- one In adatom on freestanding perfect 1H-MoS2 monolayer with the in-plane lattice expanded by 6% biaxially, as adsorbed: r2SCAN+rVV10 (remark: the spin state depends on the k-mesh) Hirshfeld spin moment of In 0.00 Bohr magnetons, total spin magnetic moment 1 Bohr magnetons